Calculated properties

Task: estimate the PBEsol result for an isolated Nb atom in bulk Cu subjected to −1.5 GPa at 565 °C (remark: positive pressure is hydrostatic tension).
Answer: binding energy of the vacancy–solute complex 0.0972 eV, solute relaxation volume Ω_rel 7.94 Å³ and effective attempt frequency 4.64 THz

Task: estimate the PBEsol result for Tl in Cu at 250 °C.
Answer: binding energy of the vacancy–solute complex 0.407 eV and solute relaxation volume Ω_rel 11.5 Å³

Task: estimate the VASP (PBE) result for an isolated Pb atom in bulk Ir subjected to +0.3 GPa at 150 °C (remark: positive pressure is hydrostatic tension).
Answer: binding energy of the vacancy–solute complex 0.646 eV, activation barrier for impurity exchange with a neighbouring vacancy 0.365 eV, solute relaxation volume Ω_rel 7.63 Å³ and log10 impurity diffusivity [cm^2/s] -37.09

Task: estimate the DFT code (LDA) result for an isolated Sb atom in bulk Ag subjected to −0.5 GPa at 250 °C (remark: positive pressure is hydrostatic tension).
Answer: binding energy of the vacancy–solute complex 0.399 eV, activation barrier for impurity exchange with a neighbouring vacancy 0.546 eV, effective attempt frequency 2.33 THz and log10 impurity diffusivity [cm^2/s] -17.72

Task: estimate the VASP (PBE) result for an isolated Cd atom in bulk Cu subjected to −0.8 GPa at 470 °C (remark: positive pressure is hydrostatic tension).
Answer: binding energy of the vacancy–solute complex 0.221 eV, activation barrier for impurity exchange with a neighbouring vacancy 0.396 eV, solute relaxation volume Ω_rel 9.29 Å³ and log10 impurity diffusivity [cm^2/s] -13.50

Task: estimate the VASP (PBE) result for Sb in Cu at 350 °C.
Answer: binding energy of the vacancy–solute complex 0.511 eV, activation barrier for impurity exchange with a neighbouring vacancy 0.443 eV, E_a for solute diffusion 1.40 eV and log10 impurity diffusivity [cm^2/s] -13.35

Task: estimate the DFT code (LDA) result for an isolated Tl atom in bulk Ag subjected to +0.6 GPa at 500 °C (remark: positive pressure is hydrostatic tension).
Answer: binding energy of the vacancy–solute complex 0.198 eV, activation barrier for impurity exchange with a neighbouring vacancy 0.392 eV, effective attempt frequency 1.51 THz and log10 impurity diffusivity [cm^2/s] -13.07

Q: What does VASP (PBE) give for an isolated Ga atom in bulk Cu subjected to +0.4 GPa at 550 °C (remark: positive pressure is hydrostatic tension)?
A: The binding energy of the vacancy–solute complex is 0.128 eV, the activation barrier for impurity exchange with a neighbouring vacancy is 0.469 eV and the log10 impurity diffusivity [cm^2/s] is -12.52.

Task: estimate the PBEsol result for an isolated Pt atom in bulk Cu subjected to −1.5 GPa at 400 °C (remark: positive pressure is hydrostatic tension).
Answer: binding energy of the vacancy–solute complex 0.0710 eV, activation barrier for impurity exchange with a neighbouring vacancy 1.11 eV and solute relaxation volume Ω_rel 4.61 Å³

Q: What does our DFT code (LDA) give for an isolated Zr atom in bulk Cu subjected to −0.3 GPa at 330 °C (remark: positive pressure is hydrostatic tension)?
A: The binding energy of the vacancy–solute complex is 0.452 eV, the solute relaxation volume Ω_rel is 11.5 Å³, the E_a for solute diffusion is 1.69 eV and the log10 impurity diffusivity [cm^2/s] is -16.15.

Task: estimate the DFT code (LDA) result for Hf in Rh at 710 °C and −0.8 GPa (remark: positive pressure is hydrostatic tension).
Answer: binding energy of the vacancy–solute complex 0.113 eV, activation barrier for impurity exchange with a neighbouring vacancy 1.11 eV, solute relaxation volume Ω_rel 5.19 Å³ and log10 impurity diffusivity [cm^2/s] -20.07

Task: estimate the PBEsol result for Sn in Cu at 400 °C and −1.5 GPa (remark: positive pressure is hydrostatic tension).
Answer: binding energy of the vacancy–solute complex 0.377 eV, solute relaxation volume Ω_rel 10.0 Å³ and effective attempt frequency 3.15 THz